DFT results

amorphous InGaZnO4 of low density (5.53 g/cm³), H atom (neighbours Ga at 1.68 Å (which has 4 O), In at 2.03 Å (5 O); nearest O at 2.43 and 2.51 Å) at an O vacancy holding one H (charge +1; as H on metal; the missing O was bonded to 3 In and 1 Ga; nearest metals Ga at 1.9 Å, In at 2.3 Å, In at 2.4 Å, In at 2.5 Å and In at 3.0 Å) | r2SCAN (remark: such values missed their lab check, which had only other elements; a learned potential made the glass) | quadrupole coupling C_Q of ²H 0.044 MHz | field-gradient asymmetry η 0.67